{"formula": "Ti₂Nb₂CN₃", "sg": "P4/mmm", "xc": "r²SCAN+D3(BJ)", "E_form [eV atom⁻¹]": -1.43}
{"formula": "ordered Zr₀.₅Ti₀.₅MoSi₂", "sg": "Pmm2", "case": "hafnium-for-zirconium substitution, 1 in 4", "xc": "HSE", "DOS within ~0.4 eV of EF [states/eV per atom]": 0.394}